DFT results

At the DFT-PBEsol level, a (10-10)-oriented surface of ZrSiC2 (space group P63mc) (film 14.2 angstroms in thickness) shows an E_vac − E_VBM of 3.2 eV. At the DFT-PBE level, a (11-20)-oriented surface of Ga2Al3As4Sb (space group R3m) (film 8.3 angstroms in thickness) shows an E_vac − E_VBM of 5.1 eV. At the vdW-DF-C09 level, a sheet of Hf2Se3S3 (space group Pm) (3-layer stack) (remark: doubtful) shows an electron affinity χ of 5.6 eV. At the PET-OMAD-S (machine-learned potential) level, rubidium lanthanum chloride (RbLaCl4) (space group R-3m) shows a c44 of 22.41 GPa. At the DFT-PBEsol level, a (100)-oriented surface of potassium cadmium antimonide (KCdSb) (space group P4/nmm) (film 4.8 angstroms in thickness) shows a surface energy γ of 0.4 J/m^2. According to DFT (LDA), a sheet of BiSbSeTe2 (space group R3m) (2-layer stack) has a theoretical band gap of 0.4 eV. According to DFT-PBE, Hf3Ge4Si2 (space group C222) (remark: doubtful: it includes the strain energy of another functional's geometry) has a ΔE_f of -0.4 eV/atom. According to DFT-PBE, the (10-11) surface of Fe2Ni (space group P-3m1) (9.9 Å film) has a density of states within about 0.2 eV of the Fermi energy of 1.151 states/eV per atom, a spin polarisation of the electronic states near the Fermi level of -60.87 % and a largest on-site spin moment of 2.801 Bohr magnetons. According to rSCAN, a (010)-oriented surface of thenardite (Na2SO4) (film 12.2 angstroms in thickness) has an electron affinity χ of 1.7 eV. At the DFT-PBE level, a (100) film of CaCO (film thickness ~9 Å) shows a WF of 2.6 eV. According to WC, the point defect Ga_Al in lead aluminum oxide (PbAl2O4) (space group Ama2) (site fraction 1/12) (remark: doubtful: it includes the strain energy of another functional's geometry) has a substitution energy of 2.9 eV. At the PET-MAD-S 1.6 (machine-learned potential) level, the point defect Ge_Al (site 2 of 3) in Ga2Al3As3Sb2 (space group Cm) (site fraction 1/9) shows a substitution energy of 1.6 eV. According to AM05, Ti2CN (space group R-3m) has a density of states within about 0.4 eV of the Fermi energy of 0.306 states/eV per atom. At the DFT-PBE level, a (11-20)-oriented surface of cadmium zinc oxide (CdZn2O3) (space group P3m1) (film 5.1 angstroms in thickness) shows an E_vac − E_VBM of 5.7 eV. At the AM05 level, a sheet of tungsten molybdenum sulfide (W2MoS6) (space group Cm) (3-layer stack) (remark: doubtful) shows an E_vac − E_VBM of 5.4 eV. At the DFT-PBEsol level, the (111) surface of AuCu3-type YSn3 (space group Pm-3m) (8.1 Å film) shows a WF of 4.1 eV. At the LAK level, the point defect Zr_Ta in TaNbW2 intermetallic (space group P2/m) (25% Zr doping) shows a density of states within about 0.4 eV of the Fermi energy of 0.766 states/eV per atom. According to AM05, the neutral point defect Rh_Cu (3-fold site) in CuRh2N2Cl2 (space group R3m) (28-site supercell, all Δμ = 0 relative to the elemental phases) (remark: doubtful: it includes the strain energy of another functional's geometry) has a defect formation enthalpy ΔH_f of 0.3 eV. According to PET-OMat-S (machine-learned potential), the point defect Cd_Pd in PdNiZn2 intermetallic (space group Pmmm) (site fraction 1/8) has a substitution energy of 1.5 eV. According to DFT-PBEsol, a (100)-oriented surface of ε-Ag3Sn (space group Pmmn) (film 4.8 angstroms in thickness) has a surface energy γ of 0.8 J/m^2. According to DFT (r2SCAN), a (0001)-oriented surface of Nb2WMo2 intermetallic (space group R-3m) (film 4.6 angstroms in thickness) (remark: doubtful: it includes the strain energy of another functional's geometry) has a surface energy γ of 3.3 J/m^2. At the DFT-PBEsol level, scandium gallium nitride (ScGaN2) (space group P3m1) shows a lattice parameter along the a axis of 3.359 Å and a c of 5.235 Å. At the PBE+D3 level, indium gallium aluminum antimonide (In3Ga3Al4Sb10) (space group Pm) (remark: doubtful: it includes the strain energy of another functional's geometry) shows a ΔE_f of -0.1 eV/atom. According to DFT-PBE, LiSbTi2O6 (space group R3) (remark: doubtful: the cell is unstable against strain in DFT) has a c11 of 165.6 GPa, a c12 of 61.78 GPa, a c13 of 14.98 GPa, a c33 of 136.9 GPa and a c44 of -14.94 GPa. According to PBE+rVV10L, the (100) surface of CuBiOTe (space group P4/nmm) (6.0 Å film) (remark: doubtful: it includes the strain energy of another functional's geometry) has a surface energy γ of 0.6 J/m^2. At the DFT-PBE level, a (101)-oriented surface of L10 NiFe (film 6.2 angstroms in thickness) shows a WF of 4.8 eV. According to DFT-PBEsol, the neutral point defect Sn_Si (next to 2 Ge, 1 Si and 1 Sn) in SnSi2Ge3 (space group Cm) (36-site supercell, all Δμ = 0 relative to the elemental phases) has a defect formation enthalpy ΔH_f of 0.2 eV. Measurements on SnO2 (tetragonal, P42/mnm) find a band gap of 3.6 eV. At the HSE06@PBE level, tin oxide (SnO2) (space group I-4) shows a theoretical minimum direct energy gap of 3.874 eV. At the optB86b-vdW level, a (11-20)-oriented surface of cobalt nickel arsenide (CoNiAs2) (space group P-3m1) (film 7.2 angstroms in thickness) (remark: doubtful: it includes the strain energy of another functional's geometry) shows a surface energy γ of 1.3 J/m^2. According to rSCAN, the point defect In_Mg (site 1 of 2) in Mg2SnSiN4 (space group I-4) (biaxial ε_∥ = +3% on (001), 25% In) has a theoretical largest energy gap near the Fermi level of 1.743 eV and a theoretical E_LUMO − E_HOMO of 0.000 eV. According to DFT-PBE, a (100)-oriented surface of In4S5Se (space group C2) (film 9.7 angstroms in thickness) has an electron affinity χ of 5.2 eV. According to DFT (r2SCAN), InScAl2O6 (space group P21/c) has a ΔE_f of -2.9 eV/atom.